First-principles data

The (100) facet of CuAl8 (space group I4/mmm, tetragonal) (8.4 Å thick layer) was studied in r²SCAN, where its mean distance to the nearest neighbour equals 2.670 Å, its distance between the film's outermost nuclei equals 6.680 Å and its shortest distance between two atoms equals 2.626 Å.
Within HSE06, the (110) facet of Al2SbBi (space group I-42d, tetragonal) (17.7 Å thick layer) is found to have a mean distance to the nearest neighbour of 2.684 Å, a distance between the film's outermost nuclei of 16.12 Å and a shortest distance between two atoms of 2.649 Å.
Within r²SCAN, the (11-20) facet of SrInAlGe2 (space group P3m1, trigonal) (8.7 Å thick layer) is found to have a mean distance to the nearest neighbour of 2.707 Å, a distance between the film's outermost nuclei of 7.232 Å and a shortest distance between two atoms of 2.522 Å.
Within PBEsol, a (100) film of Pd4AgSn (about 8 Å thick (on the ordered crystal's own axes), with Cu for the outermost Pd) is found to have a mean distance to the nearest neighbour of 2.597 Å, a height between the outermost atoms of 6.563 Å and a distance from a replaced site to the nearest atom of the rest of the film of 2.561 Å.
Within PBEsol, the (100) facet of MgZnO2 (space group Pmmn, orthorhombic) (4.5 Å thick layer) is found to have a mean distance to the nearest neighbour of 2.067 Å, a distance between the film's outermost nuclei of 2.938 Å and a shortest distance between two atoms of 2.049 Å.
Within r²SCAN, the (110) facet of IrIn2 (space group Fm-3m, cubic) (11.2 Å thick layer) is found to have a mean distance to the nearest neighbour of 2.712 Å, a distance between the film's outermost nuclei of 8.972 Å and a shortest distance between two atoms of 2.679 Å.
Within r²SCAN, the (110) surface of ZrNb3C2N2 (space group P4/mmm) (4.5 Å film) is found to have a mean distance to the nearest neighbour of 2.149 Å, a distance between the film's outermost nuclei of 2.424 Å and a shortest distance between two atoms of 2.110 Å.
The (10-10) facet of ScNi2Sb (space group P63/mmc, hexagonal) (7.2 Å thick layer) was studied in r²SCAN, where its mean distance to the nearest neighbour equals 2.457 Å, its distance between the film's outermost nuclei equals 5.547 Å and its shortest distance between two atoms equals 2.331 Å.
Within PBEsol, a slab cut parallel to the (0001) plane of Fe2Co3 (t_film ≈ 10 Å, surface ∥ parent {111}_cubic, outermost Fe → Ru) is found to have a mean distance to the nearest neighbour of 2.445 Å, a height between the outermost atoms of 8.143 Å and a distance from a replaced site to the nearest atom of the rest of the film of 2.521 Å.
The (11-20) facet of Sc2CSe (space group R3m, rhombohedral) (5.6 Å thick layer) was studied in HSE06, where its mean distance to the nearest neighbour equals 2.213 Å, its distance between the film's outermost nuclei equals 4.313 Å and its shortest distance between two atoms equals 2.016 Å.
The (0001) facet of Pd3AuSb8 (space group R-3, rhombohedral) (3.8 Å thick layer) was studied in r²SCAN, where its mean distance to the nearest neighbour equals 2.792 Å, its distance between the film's outermost nuclei equals 1.797 Å and its shortest distance between two atoms equals 2.771 Å.
Within PBEsol, the (110) facet of CsUAuSe3 (space group Cmcm, orthorhombic) (12.0 Å thick layer) is found to have a mean distance to the nearest neighbour of 2.736 Å, a distance between the film's outermost nuclei of 10.88 Å and a shortest distance between two atoms of 2.456 Å.
The (100) facet of SrAu2Ag2 (space group I4/mmm, tetragonal) (6.2 Å thick layer) was studied in PBEsol, where its mean distance to the nearest neighbour equals 2.798 Å, its distance between the film's outermost nuclei equals 4.144 Å and its shortest distance between two atoms equals 2.657 Å.
Within r²SCAN, the (001) facet of Li2Cu2TiS4 (space group I-42m, tetragonal) (11.2 Å thick layer) is found to have a mean distance to the nearest neighbour of 2.277 Å, a distance between the film's outermost nuclei of 9.763 Å and a shortest distance between two atoms of 2.208 Å.
Within r²SCAN, the (110) surface of ZrNi2Sn (space group Fm-3m) (11.0 Å film) is found to have a mean distance to the nearest neighbour of 2.638 Å, a distance between the film's outermost nuclei of 9.090 Å and a shortest distance between two atoms of 2.583 Å.
The (101) facet of RhAuIn4 (space group P4/mmm, tetragonal) (3.7 Å thick layer) was studied in r²SCAN, where its mean distance to the nearest neighbour equals 2.681 Å, its distance between the film's outermost nuclei equals 1.833 Å and its shortest distance between two atoms equals 2.631 Å.
The (111) facet of Pd6Zn2B (space group Fm-3m, cubic) (4.6 Å thick layer) was studied in r²SCAN, where its mean distance to the nearest neighbour equals 2.181 Å, its distance between the film's outermost nuclei equals 2.380 Å and its shortest distance between two atoms equals 2.043 Å.
Within HSE06+D3, a free-standing 2D crystal of SnPtO4 (space group C2/m, monoclinic) (3L) is found to have a mean distance to the nearest neighbour of 2.026 Å, a height between the outermost atoms of 10.66 Å and a mean spacing of the layers of 4.366 Å.
Within HSE06, the (100) surface of Fr2MoOCl5 (space group I4mm) (14.5 Å film) is found to have a mean distance to the nearest neighbour of 2.516 Å, a distance between the film's outermost nuclei of 14.33 Å and a shortest distance between two atoms of 1.662 Å.
Within HSE06, the (100) facet of Cs2RuO2Cl4 (space group I4/mmm, tetragonal) (7.2 Å thick layer) is found to have a mean distance to the nearest neighbour of 2.342 Å, a distance between the film's outermost nuclei of 6.632 Å and a shortest distance between two atoms of 1.690 Å.
The (110) facet of Sc5Si2Te2 (space group Cmce, orthorhombic) (12.9 Å thick layer) was studied in r²SCAN, where its mean distance to the nearest neighbour equals 2.751 Å, its distance between the film's outermost nuclei equals 12.51 Å and its shortest distance between two atoms equals 2.604 Å.
The (110) facet of SrCd2 (space group Imma, orthorhombic) (8.5 Å thick layer) was studied in r²SCAN, where its mean distance to the nearest neighbour equals 3.060 Å, its distance between the film's outermost nuclei equals 7.565 Å and its shortest distance between two atoms equals 2.893 Å.
Within r²SCAN, the (110) facet of Ta3Ru4Al (space group P4/mmm, tetragonal) (4.3 Å thick layer) is found to have a mean distance to the nearest neighbour of 2.551 Å, a distance between the film's outermost nuclei of 2.182 Å and a shortest distance between two atoms of 2.506 Å.
Within r²SCAN, the (10-10) facet of ZrCoC (space group P-62m, hexagonal) (10.3 Å thick layer) is found to have a mean distance to the nearest neighbour of 2.221 Å, a distance between the film's outermost nuclei of 9.481 Å and a shortest distance between two atoms of 2.085 Å.
A slab cut parallel to the (110) plane of TaPt (approximately 9 Å in thickness, {11-22}-oriented in the parent hexagonal frame, copper in place of the outermost platinum) was studied in PBEsol, where its mean distance to the nearest neighbour equals 2.660 Å, its height between the outermost atoms equals 7.854 Å and its distance from a replaced site to the nearest atom of the rest of the film equals 2.590 Å.
Within r²SCAN, the (100) surface of Ca2In3 (space group Fdd2) (5.4 Å film) is found to have a mean distance to the nearest neighbour of 3.042 Å, a distance between the film's outermost nuclei of 3.959 Å and a shortest distance between two atoms of 2.884 Å.
The (110) facet of Pt2Pd3Cu (space group P4/mmm, tetragonal) (5.8 Å thick layer) was studied in r²SCAN, where its mean distance to the nearest neighbour equals 2.637 Å, its distance between the film's outermost nuclei equals 4.019 Å and its shortest distance between two atoms equals 2.533 Å.
Within r²SCAN, the (110) surface of Pt3CuAl2 (space group P4/mmm) (6.0 Å film) is found to have a mean distance to the nearest neighbour of 2.533 Å, a distance between the film's outermost nuclei of 4.407 Å and a shortest distance between two atoms of 2.459 Å.
Within r²SCAN, the (010) facet of TiTaAl2C4 (space group C2/m, monoclinic) (4.6 Å thick layer) is found to have a mean distance to the nearest neighbour of 2.108 Å, a distance between the film's outermost nuclei of 3.220 Å and a shortest distance between two atoms of 2.043 Å.
The (100) surface of In2PAs (space group Pca21) (3.6 Å film) was studied in r²SCAN, where its mean distance to the nearest neighbour equals 2.528 Å, its distance between the film's outermost nuclei equals 2.550 Å and its shortest distance between two atoms equals 2.494 Å.
Within r²SCAN, the (100) facet of MgLaCuGa2 (space group I-4m2, tetragonal) (6.4 Å thick layer) is found to have a mean distance to the nearest neighbour of 2.652 Å, a distance between the film's outermost nuclei of 4.575 Å and a shortest distance between two atoms of 2.470 Å.
The (11-20) facet of In2Al2NP3 (space group P3m1, trigonal) (9.6 Å thick layer) was studied in r²SCAN, where its mean distance to the nearest neighbour equals 2.264 Å, its distance between the film's outermost nuclei equals 8.760 Å and its shortest distance between two atoms equals 2.054 Å.